Simulation summary

InGaZnO<sub>4</sub> quenched into the amorphous state at 270 K ps⁻¹, O atom (bonded to 1 In and 2 Ga; 3.67 Å from the defect) at an O vacancy (charge 0; the missing O was bonded to 1 Ga and 2 Zn; nearest metals Ga at 1.5 Å, Zn at 1.7 Å, Zn at 1.9 Å, Ga at 2.7 Å and Ga at 2.7 Å)
functional: HSE06 on r2SCAN geometries
remark: such values missed their lab check; a learned potential made the glass; includes a lasting rearrangement of the glass
quadrupole coupling C_Q of ¹⁷O: 5.82 MHz

α-cristobalite SiO<sub>2</sub>(101) slab with single (Q3) silanols at a coverage of 4.9 nm⁻², N atom (in C4H11N2, which has no bond to the surface; bonded to H and 2 C; donating an H bond to O; N-C 1.32 to 1.46 Å) of reacted N,N'-dimethylacetamidine (turned into C4H11N2 (with H from the slab, with no bond to the surface)), surface coverage 0.61 nm⁻²
functional: HSE06 ΔSCF on r2SCAN+rVV10 geometries
remark: its lab check passed, but had no case like this; other products may be lower
core-level N 1s binding energy (from the vacuum level of the adsorbate-free surface, calibrated to one measured line): 405.86 eV